Calculated properties

When hexagonal Cd₃SSe₂ (No. 186) is calculated with HSE06, the calculated widest gap near the Fermi level is 1.655 eV and the calculated gap between filled and empty levels is 1.655 eV.